Calculated properties

rock-salt InN, +6.75% [110]/[001] shear strain by vdW-DF3-opt2 -> density of states within about 0.2 eV of the Fermi energy 0.057 states/eV per atom, E$_{strain}$ 21.77 meV atom⁻¹, shearing stress 8.089 GPa
Sn3Si4C3 (R3m), +1% biaxial strain in the (0001) plane by mBEEF (remark: doubtful) -> density of states within about 0.2 eV of the Fermi energy 0.109 states/eV per atom
CaPb$_{2}$SbBr$_{2}$Cl (P4/mmm, No. 123) by DFT (r2SCAN) -> density of states within about 0.2 eV of the Fermi energy 0.128 states/eV per atom
NiSnTe2 (R-3m) by DFT (LDA) -> density of states within about 0.2 eV of the Fermi energy 0.687 states/eV per atom, average Fermi velocity 6.660 10⁵ m/s
RuNiGaAl (Pmmm) by WC -> density of states within about 0.2 eV of the Fermi energy 0.313 states/eV per atom, average Fermi velocity 5.153 10⁵ m/s
InCu$_{2}$Zr (Pmmm, No. 47) by r²SCAN+SOC -> density of states within about 0.2 eV of the Fermi energy 0.531 states/eV per atom, average Fermi velocity 5.970 10⁵ m/s
FeVF$_{6}$ (R$\bar{3}$, No. 148), +2% (0001) biaxial strain by MS-PBEl -> density of states within about 0.2 eV of the Fermi energy 0.606 states/eV per atom, spin polarisation near the Fermi level -100 %, maximum site-projected spin moment 4.074 μ_B
GaY$_{2}$C (R$\bar{3}$m, No. 166) by DFT (r2SCAN) -> density of states within about 0.2 eV of the Fermi energy 0.749 states/eV per atom, average Fermi velocity 3.232 10⁵ m/s